Task: estimate the RPBE on rescaled rev-vdW-DF2 geometries result for Si in place of one N atom 2.1 Å below the TiN(100) surface (remark: the same calculation in rev-vdW-DF2 missed its lab check on pure metals).
Answer: substitutional formation energy of Si on the N site relative to bulk Si and NH3(g) − 3/2 H2 4.99 eV